DFT results

1. triclinic Au2Cl13 [P-1]: r2SCAN+rVV10 saturation magnetization 0.030 T, spin polarization ratio at the Fermi level -75 %